Simulation summary

RbIrSe2 in R3m
functional: DFT (r2SCAN)
lowest ω_opt(Γ) (< 0 if imaginary): 72.35 cm⁻¹
mean phonon thermal conductivity κ_ph at a temperature of 300 K: 7.816 W m⁻¹ K⁻¹
phonon thermal conductivity perpendicular to the c-axis at 300 K: 10.56 W m⁻¹ K⁻¹
κ_L along the c axis at 300 K: 2.320 W m⁻¹ K⁻¹
average κ_L at 300 K (isotopically pure): 8.027 W m⁻¹ K⁻¹

InB₃Sb₄ in #115
functional: MACE-MPA-0 (machine-learned potential)
remark: doubtful: it relaxed to a cell whose proportions differ from the given one's by over 8%
lowest ω_opt(Γ) (< 0 if imaginary): 45.81 cm⁻¹

InGa₃PBi₃ in #25
functional: DFT (PBEsol)
lowest ω_opt(Γ) (< 0 if imaginary): 17.92 cm⁻¹

Sn4Se3Te in R-3m
functional: PET-MAD-S 1.6 (machine-learned potential)
lowest ω_opt(Γ) (< 0 if imaginary): -33.69 cm⁻¹

Zr2WV3 in R-3m
functional: DFT (PBEsol)
lowest ω_opt(Γ) (< 0 if imaginary): 139.1 cm⁻¹
300 K lattice-scattering resistivity in the basal plane: 61.80 μΩ-cm
300 K lattice-scattering resistivity along c: 48.06 μΩ-cm
electron-phonon coupling parameter: 0.760
electronic mean free path at T = 300 K: 1.655 nm

Ga₄NP₂Sb in #156, -2% axial strain in the [1-100] direction
functional: DFT (PBEsol)
lowest ω_opt(Γ) (< 0 if imaginary): 40.26 cm⁻¹

Cu3Au-type MgPt₃
functional: DFT (r2SCAN)
lowest ω_opt(Γ) (< 0 if imaginary): 117.2 cm⁻¹

Ir6SiGe in I-42m, +1.5% uniaxial strain along [001]
functional: hybrid DFT (HSE06)
lowest ω_opt(Γ) (< 0 if imaginary): 67.93 cm⁻¹

PtRhZr in #194
functional: PET-MAD-S 1.6 (machine-learned potential)
lowest ω_opt(Γ) (< 0 if imaginary): 80.08 cm⁻¹

wurtzite cadmium monoxide, +2% strain along the [1-100] axis, no transverse cell relaxation
functional: MACE-MPA-0 (machine-learned potential)
lowest ω_opt(Γ) (< 0 if imaginary): 57.65 cm⁻¹

ordered ZnS₀.₈Se₀.₂ in #160
functional: DFT (PBEsol)
lowest ω_opt(Γ) (< 0 if imaginary): 43.07 cm⁻¹
mean high-frequency relative permittivity: 6.356
n_∞ (orientational average): 2.521
Δn (n_e − n_o): -0.006

HfZr₂S₂Se₄ in #156, in the Zr₂PtS₂Se₄ lattice
functional: r2SCAN+rVV10
lowest ω_opt(Γ) (< 0 if imaginary): 27.13 cm⁻¹